DFT results

Task: estimate the r²SCAN+rVV10 result for a surface Hf atom (bonded to 6 O, and to N of the adsorbate; 3.2 Å below the adsorbate-free surface's top heavy atom) beside intact adsorbed pyridine on OH-terminated amorphous HfO2 (6.7 OH nm⁻²) (coverage 0.84 per nm²) (remark: one small patch, and a learned potential made the glass).
Answer: minimum bond distance r_min(Hf–O) 2.01 Å, maximum Hf–O bond length 2.30 Å and Hf(surface)-N(adsorbate) bond distance 2.52 Å

Task: estimate the rev-vdW-DF2//r²SCAN+rVV10 result for the reaction H* + H* → H2(g) (recombinative desorption) at neighbouring atoms of two dimers in one row (Si-H and Si-H) on H-terminated Si(001)-(2×1) with one subsurface Ge atom directly below the reaction site (2.36 nm² cell) (remark: r2SCAN+rVV10 missed its lab check on barriers).
Answer: barrier height 2.08 eV, barrier for the back reaction of the adsorbed products -0.09 eV and ΔE‡_overall, largest rise from any state to a subsequent one, desorption step included 2.25 eV

Task: estimate the r²SCAN+rVV10 result for monoclinic (P21/c) Hf0.5Zr0.5O2 with Ti on 6.25% of the cation sites (clamped to the polar phase's (111) plane at -2% biaxial strain, in its own lowest orientation, one quasi-random Hf15Zr15Ti2O64 cell) (remark: the monoclinic phase is strongly distorted).
Answer: effective coordination number around Ti 5.2, average bond distance of Ti to its bonded neighbors 1.952 Å, effective coordination number around Hf 6.4, average bond distance of Hf to its bonded neighbors 2.110 Å, effective coordination number around Zr 6.3 and average bond distance of Zr to its bonded neighbors 2.117 Å

Q: What does ωB97M-V/C-PCM//B3LYP-D4 give for the Si-N bond-breaking reaction in wet etching of silicon nitride by aqueous HF plus H3O⁺ (cluster model Si(NH2)(OH)2-N(SiH3)2) (3 further explicit waters, etchant at 1 mol/L, its parts already together, associative path) (remark: this method missed its lab check)?
A: The relative free energy of the product complex (PC) at 25 °C, with the sum of the isolated reactants set to zero is -90.3 kJ/mol.